Simulation summary

Calculations on Ag1 Co1 (R-3m) with DFT-LDA yield a density of states within about 0.2 eV of the Fermi level of 1.199 states/eV per atom, a mean Fermi velocity of 3.097 10⁵ m/s, a spin polarisation near the Fermi level of -74.29 %, a largest spin moment on one atom of 1.644 μB, a magnetocrystalline anisotropy (positive for an easy axis) of -0.094 meV/atom and a magnetocrystalline anisotropy per volume (positive for an easy axis) of -1.137 MJ/m³. Calculations on Al1 Mg6 Sn1 (P4/mmm) (+1% biaxial strain in the (100) plane) with r²SCAN yield a volume of 21.6 Å³ per atom. With GGA-PBEsol, we obtain for Ga1 Ta1 Y1 (P4/nmm) an elastic constant C33 of 151.8 GPa, an elastic constant C44 of 51.27 GPa and a Poisson's ratio (Hill average) of 0.310. Calculations on Cu2InAlS2Se2 (P1) (at 4.5 GPa) with GGA-PBEsol yield a mean electron effective mass of 0.12 electron masses. Calculations on RuCoSi (P4/nmm) with SevenNet-l3i5 (machine-learned potential) (remark: without LO-TO splitting) yield a highest zone-center phonon frequency of 436 cm⁻¹. With MACE-MPA-0 (machine-learned potential), we obtain for ZrAu2Al (P63/mmc) (-2.4% biaxial strain in the (0001) plane) a volume of 18.1 Å³ per atom. With PBEsol+U, we obtain for Ca1 F6 Ni1 (R-3) (+3.6% biaxial strain in the (11-20) plane, other dimensions held) an energy relative to the unstrained cell of 8.536 meV/atom and a mean in-plane stress, positive in tension of 2.748 GPa. With r²SCAN+rVV10, we obtain for Si1 V6 W1 (Pm-3) a density of states within about 0.2 eV of the Fermi level of 0.738 states/eV per atom. With HSE, we obtain for MnPd8 (I4/mmm) (spins alternating (101) planes) a density of states within about 0.4 eV of the Fermi level of 0.541 states/eV per atom, a spin polarisation near the Fermi level of -51.07 % and a largest spin moment on one atom of 4.561 μB. Calculations on FeCo3Ge (Cmcm) with GGA-PBEsol yield a lowest optical phonon at the zone centre (negative if imaginary) of 100.5 cm⁻¹. Calculations on C7 Si4 V3 (R3m) (at 7.5 GPa) with GGA-PBEsol yield a volume of 10.4 Å³ per atom. With GGA-PBEsol, we obtain for Al2 Cu1 Hf2 Ni3 (P3m1) (at 3 GPa) a density of states within about 0.2 eV of the Fermi level of 0.466 states/eV per atom. Calculations on Cr1 Te1 (I-4m2) with AM05+SOC (remark: not the ground state) yield a density of states within about 0.4 eV of the Fermi level of 0.455 states/eV per atom, a largest spin moment on one atom of 3.508 μB and a largest orbital moment on one atom, in size of 0.027 μB. In experiments on Cr1 Te1 (NiAs type, P63/mmc), the ordered moment is 2.45 μB (for Cr). Calculations on ZrNi6Ge6 (P6/mmm) with r²SCAN yield a formation energy of -0.34 eV per atom. With GGA-PBEsol, we obtain for Ga1 Mn1 Nb1 Ru1 (F-43m) a density of states within about 0.2 eV of the Fermi level of 0.862 states/eV per atom, a mean Fermi velocity of 2.131 10⁵ m/s, a spin polarisation near the Fermi level of -83.06 %, a shear modulus (Hill average) of 97.65 GPa, a Young's modulus (Hill average) of 257.0 GPa and an elastic constant C11 of 330.8 GPa. With r²SCAN+D3(BJ)-ATM, we obtain for C10H6Br2AgI4N2 (P-1) (at 2 GPa) (remark: doubtful: the average over energy may be far from the value at the Fermi level itself, and can even change the other way) a density of states within about 0.4 eV of the Fermi level of 0.115 states/eV per atom.